Calculated properties

At the PBEsol on r2SCAN geometries level, the recoil ejection of AlCl from the surface of (100) surface of aluminum, initially bare, with 3.1 chlorine atoms added per square nanometer (kick along the outward normal to the group fragment of 1 Al and 1 Cl as a whole with ligands that it shared with its neighbours, which has 6 Al-Al and 1 Cl-Al bonds to the surface and whose Al lies 3.98 Å below the highest atom, 1.27 nm² cell at 0 K) (remark: the same calculation in r2SCAN missed its lab check on differences between elements' cohesive energies) shows a frozen-atom removal energy (to take neutral fragment of 1 Al and 1 Cl far away with every atom frozen) of 3.30 eV. At the PBEsol on r2SCAN geometries level, the recoil ejection of HfF(OH) from the surface of amorphous HfO2 with 6.7 OH per nm², then modified (added HF: 1.7 per nm²) (1.19 nm² cell, 0 K, initial velocity along the outward normal given to the whole HfF(OH) unit, which is anchored by 4 Hf-O bonds and whose Hf sits 2.06 Å below the top atom) (remark: not checked against measurements; a learned potential made the glass) shows an energy to remove a neutral HfF(OH) fragment to infinity without any relaxation of 15.64 eV. At the RPBE on r2SCAN geometries level, the recoil ejection of AlCl from the surface of reconstructed OH-terminated amorphous Al2O3 after addition of HCl at 0.9 per nm² (kick along the outward normal to the group fragment of 1 Al and 1 Cl as a whole, which has 4 Al-O bonds to the surface and whose Al lies 2.50 Å below the highest atom, 1.11 nm² cell at 0 K) (remark: not checked against measurements; a learned potential made the glass) shows a frozen-atom removal energy (to take neutral fragment of 1 Al and 1 Cl far away with every atom frozen) of 10.55 eV.